First-principles data

compound; case; method; remark; result
gallium phosphide; Mo_Ga center, charge +1, 2 unpaired electrons, no free-carrier scattering, 1e20 defects/cm³; r²SCAN + T-matrix and Boltzmann transport; "this method missed its lab check on dopants that give free carriers; leaves out scattering by the defect's spin or reorientation"; "⟨τph-def⁻¹⟩ at 0.5 THz (mass difference only) 0.0013 ns⁻¹; ⟨τph-def⁻¹⟩ at 1 THz (mass difference only) 0.025 ns⁻¹; ⟨τph-def⁻¹⟩ at 1.5 THz (mass difference only) 0.18 ns⁻¹; ⟨τph-def⁻¹⟩ at 2 THz (mass difference only) 1.0 ns⁻¹; ⟨τph-def⁻¹⟩ at 3 THz (mass difference only) 14 ns⁻¹"
reaction in water with H2O2 and Ti(OH)3(NHTi(OH)3) as reactants and Ti(OH)3(OOH) and Ti(OH)3(NH2) as products; undissociated molecules at 1 mol/L in pure water, no explicit solvent; LC-ωPBE-D3(BJ)/SMD//B3LYP-D4; checked against only a few measurements; ΔG_rxn at 25 °C -71.2 kJ mol⁻¹
bare molybdenum(110); "reaction InMe3 → InMe2* + Me* (InMe3 = trimethylindium) at a full inhibitor layer of (dimethylamino)trimethylsilane (bound by SiMe3(NMe2) → SiC5H14N* + ½ H2; 2.0 per nm²), 1.54 nm² cell"; r²SCAN+rVV10; "not checked against measurements; the inhibitors move aside, over an unknown barrier; the top may be a constrained point on the way into the layer"; ETS − E(separated reactants) 0.12 eV
gaseous Cr(PF3)4; -; r²SCAN-D4//PBE0-D3(BJ); -; "energy of the quintet relative to the singlet 37.1 kJ/mol; singlet → triplet spin-state energy ΔE 42.8 kJ mol⁻¹"
H2O2 adsorbed on TiN(111), with a full layer of O in the places of the next N, and H on one O in three; coverage 1.08 per nm², reacted: split into 2 × OH (on Ti), 1 O-O bond opened; vdW-DF2; "not checked against measurements; an idealized termination; other products may be lower"; reactive adsorption energy relative to the gas-phase molecule (negative = exothermic) -5.47 eV
HfF4(100); reaction Hf* + 4 F* + CH3SH(g) → Hf vacancy + HfF3(SCH3)(g) + HF(g) at a top Hf atom (originally bonded to 6 F), 1.52 nm² cell; HSE06-D3(BJ)//r²SCAN+rVV10; r2SCAN+rVV10 missed its lab check on which materials etch; energy of the overall reaction per atom removed 4.09 eV
the aqueous equilibrium [MnF(H2O)5]⁺ + F⁻ ⇌ [MnF2(H2O)4] + H2O; -; r²SCAN-D4/SMD//B3LYP-D4 with no outer waters; "the same calculation in ωB97M-V/SMD missed its lab check; the method's mean absolute error on like measurements is 8.8 log units"; log₁₀ K_bind (25 °C) 11.8
Ge (Fd-3m) with Sn on 1.56% of the Ge sites (6.8×10²⁰ cm⁻³); periodic array of neutral dopants, at the undoped r2SCAN lattice, no spin-orbit coupling, conduction band edge taken at L; HSE06 on r²SCAN geometries; not checked against measurements; "Ec(Γ) − E_CBM in the undoped host -0.042 eV; change in Γ-valley energy upon doping, measured from the conduction band edge 0.015 eV; energy of the Δ valley (0.81 of the way from Γ to X) above the conduction band minimum in the undoped host 0.322 eV; doping-induced change in the Δ-valley energy (k = 0.81 ΓX) relative to the conduction band edge -0.019 eV"